First-principles data

r²SCAN gives Zr substituting for Sc (13-fold site) in Sc3CoAu2 in P4/mmm (1 in 12) a lattice parameter a of 3.275 Å, a c-axis lattice parameter of 10.19 Å, an average distance from the dopant site to its 13 nearest neighbors of 2.986 Å and a per-atom volume change ΔV/V0 of 0.467 %.
HSE06 predicts that the SrMg2O3(010) surface in Immm, no. 71 (slab thickness = 8.3 Å) has a γ_surf of 1.0 J m⁻².
r²SCAN predicts that the neutral point defect V_F in CaMnF6 in P312, no. 149 (simulation box of 24 atoms) has a net magnetic moment of the simulation cell (spin only) of 10 μ_B and a highest spin moment of any atom of 3.329 μ_B.
PET-OMat-S (machine-learned potential) gives HgMg2CdTe4 in Cm, no. 8 an energy of mixing ΔE_mix (reference states: HgCd3Te4 and HgMg3Te4, both in space group R3m) of 0.539 meV atom⁻¹.
HSE06 predicts that the point defect Au_Mg in Li2MgBr4 in Cmmm, no. 65 (on 1 of 8 sublattice sites) has a calculated maximum gap around the Fermi energy of 3.007 eV, a calculated HOMO-LUMO gap of 1.276 eV, a net magnetic moment of the simulation cell (spin only) of 1 μ_B and a highest spin moment of any atom of 0.421 μ_B.
r²SCAN gives the point defect Ge_Si in HfPtSi in Pnma, no. 62 (on 1 of 8 sublattice sites) a substitution energy E_sub of 0.6 eV.
r²SCAN gives a neutral Al-on-Co antisite in Ti2CoAl in I4/mmm (32-atom cell) (remark: doubtful: the cells may be in different spin or electronic states, so their differences needn't come from the stated change) a density of states N(E) averaged over approximately EF ± 0.4 eV of 0.804 states/eV per atom, a spin polarization ratio near the Fermi energy of 8.42 % and a net magnetic moment of the simulation cell (spin only) of 5.747 μ_B.
HSE06 predicts that the RhCo(100) surface in I41/amd, no. 141 (slab thickness = 5.4 Å) has a calculated electronic band gap of 0.0 eV.
SevenNet-0 (machine-learned potential) gives SrZnOTe in P63mc, no. 186 an atomic volume of 24 Å3/atom.
PBEsol gives the point defect Ag_Ni in δ-Al3Ni2 in P-3m1, no. 164 (on 1 of 12 sublattice sites) a density of states N(E) averaged over approximately EF ± 0.4 eV of 0.280 states/eV per atom.
vdW-DF3-opt2 gives a (100) film of Na4InBr5 (about 14 Å thick ({310} on the underlying cubic axes), with Ag for the outermost Na) a CBM depth below vacuum of 3.7 eV.
r²SCAN predicts that the (10-11) surface of Cr2Pd2C in R-3m (7.2 Å film) (remark: doubtful) has a density of states N(E) averaged over approximately EF ± 0.2 eV of 0.739 states/eV per atom, a spin polarization ratio near the Fermi energy of 15.61 % and a highest spin moment of any atom of 2.565 μ_B.
MS0 gives the neutral point defect V_Ti in FeTi2O5 in P-1, no. 2 (simulation box of 32 atoms) a net magnetic moment of the simulation cell (spin only) of 0.000 μ_B and a highest spin moment of any atom of 4.118 μ_B.
PET-OMat-S (machine-learned potential) gives a neutral Ni-on-Ru antisite in Sc2RuNi in Fm-3m (32-atom cell, from the pure elements) a formation energy of 0.2 eV.
PET-OMat-S (machine-learned potential) gives Hf2TiNi in P4/mmm an atomic volume of 18 Å3/atom.
HSE06 gives the point defect Sc_Al in chalcopyrite AgAlS2 (6.25% Sc doping) a lattice parameter a of 5.746 Å, a c-axis lattice parameter of 10.46 Å, an average distance from the dopant site to its 4 nearest neighbors of 2.429 Å and a per-atom volume change ΔV/V0 of 0.880 %.
PBEsol gives CaMg5La2 in I4/mmm, no. 139 a B0 of 32 GPa.
HSE06 predicts that the point defect Pd_Cu in chalcostibite CuSbS2 (on 1 of 8 sublattice sites) (remark: doubtful: it includes the strain energy of another functional's geometry) has a substitution energy E_sub of 1.2 eV.
TASK predicts that a neutral Rh interstitial in ZrRhAs in F-43m (24-atom cell) has a net magnetic moment of the simulation cell (spin only) of 1 μ_B and a highest spin moment of any atom of 0.513 μ_B.
HISS gives the point defect Cr_Mn in MnBiAsO5 in P-1, no. 2 (on 1 of 4 sublattice sites) a calculated HOMO-LUMO gap of 3.462 eV, a net magnetic moment of the simulation cell (spin only) of 1 μ_B and a highest spin moment of any atom of 4.421 μ_B.
r²SCAN gives IrWO4 in I41md, no. 109 a crystallographic density Dx of 10.88 g/cm³, a mean NN distance of 1.962 Å, a lattice parameter a of 6.519 Å, a c-axis lattice parameter of 6.319 Å, a mean interatomic distance between iridium and its 6 nearest neighbouring atoms of 2.048 Å and a mean interatomic distance between tungsten and its 6 nearest neighbouring atoms of 1.979 Å.
HSE06 predicts that the neutral point defect Mn_Rh in Hf2MnRh in P4/mmm, no. 123 (simulation box of 32 atoms) has a density of states N(E) averaged over approximately EF ± 0.4 eV of 0.210 states/eV per atom.
PET-OMAD-S (machine-learned potential) predicts that Hf8NbC6 in C2/m, no. 12 has a modulus of rigidity (Hill average) of 113.8 GPa, a VRH Young's modulus of 279.1 GPa, a highest zone-center phonon frequency of the computed cell of 635.1 cm^-1, an energy of mixing ΔE_mix (reference states: Hf3C2 and Nb3C2, both in space group R-3m) of 0.157 meV atom⁻¹, a Poisson's ratio νH in the Hill approximation of 0.226 and a polycrystalline longitudinal sound velocity of 5.127 km s⁻¹.
HSE06 predicts that the point defect Sr_Cs in Cs2InF5 in P4/mmm, no. 123 (on 1 of 8 sublattice sites) has a substitution energy E_sub of 0.4 eV.